Simulation summary

| Formula | Space group | Functional | Remark | Result |
|---|---|---|---|---|
| Co₃SbP₄O₁₆ | Pm, no. 6 | r2SCAN+U | - | average Bader volume of Co 9.1 Å³; average Bader volume of Sb 9.3 Å³; average Bader volume of P 2.8 Å³; average Bader volume of O 14.2 Å³ |
| Hf₂ZnNaF₁₁ | C2/m, no. 12 | r2SCAN | - | electron m* at 10° relative to the c axis 1.3 m_e; electron effective mass along b 1.6 m_e; me* (10° from a*) 2.0 m_e |
| In₂ScCsBr₆ | P2₁/c, no. 14 | r2SCAN+rVV10 | - | 4p-projected electron count per Br site in the occupied bands 5.4; band center ε_4p − E_VBM of occupied Br states -2.72 eV |
| In₂Pd₂Ba₇ | Cmmm, no. 65 | r2SCAN | elastically unstable | theoretical density 5.00 g/cm^3 |
| AlCu₃Zr₂ | P6₃/mmc, no. 194 | r2SCAN | - | plasma energy ħω_p 3.74 eV; rms Fermi velocity ⟨v_F²⟩^(1/2) 3.53 ×10⁵ m/s; figure of merit ρ0λ 13.6 ×10⁻¹⁶ Ω m²; ωp,min 3.67 eV; ħω_p (max) 3.87 eV; ρ × λ (best axis) 12.8 ×10⁻¹⁶ Ω m² |
| Y-124 (Y124) | - | r2SCAN | - | optical dielectric constant (real part, 633 nm) 1.7; imaginary part of the relative permittivity at 633 nm 4.7 |
| VTi₅C₃ | Cmmm, no. 65 | r2SCAN | - | net spin moment 0.00 μB/atom |
| InAg₂Sr₆ | Immm, no. 71 | r2SCAN | - | 4d-projected electron count per Ag site in the occupied bands 9.9; centroid of the occupied Ag 4d PDOS (EF = 0) -5.02 eV; 5s-projected electron count per In site in the occupied bands 1.7; centroid of the occupied In 5s PDOS (EF = 0) -4.90 eV; 5p-projected electron count per In site in the occupied bands 3.6; centroid of the occupied In 5p PDOS (EF = 0) -0.83 eV |